Computed values

## gas-phase protolysis Cu(Me-amd) + HI → CuI + HMe-amd, HMe-amd: N,N'-dimethylacetamidine, Me-amd: N,N'-dimethylacetamidinate
ωB97X-D3(BJ) results
Cu-I distance (new bond, first product): 2.37 Å
Cu–I Mayer bond order in the first product (new bond): 1.04
q_Cu (Hirshfeld, product 1): 0.36 e
distance between the newly bonded H and N atoms in the second product: 1.00 Å
MBO of the newly formed H–N bond in product 2: 0.97

## gas-phase ligand-exchange reaction CuI + BH3 → CuH + BH2I
ωB97X-D3(BJ) results
R_Cu–I (reacting bond in reactant 1): 2.37 Å
Cu-I Mayer BO (reacting bond, reactant 1): 1.04
Hirshfeld charge of Cu in the first reactant: 0.36 e
separation between the B and H atoms of the second reactant's reacting bond: 1.20 Å
Mayer bond order (MBO) of the reactive B–H bond in the second reactant: 0.98
net atomic charge of B in the second reactant from Hirshfeld analysis: 0.18 e